the reaction Ru(dmpd)2* → Ru(dmpd)* + dmpd* on Ru(10-15) precovered with 5.9 NH per nm², 1.69 nm² cell, dmpd: 2,4-dimethylpentadienyl; rev-vdW-DF2 (remark: the layer rearranges into a higher form than its reference, and a lower one may exist; the search may have missed a lower arrangement of the layer; DFT didn't follow the whole path); Ru-C bond length in the transition state (breaking bond): 2.97 Å; ν‡ (magnitude of the imaginary frequency, fixed slab): 40 1/cm; Q$_{ads}$^TS (Bader, net): -0.74 e; ZPE correction to the forward barrier: 0.00 eV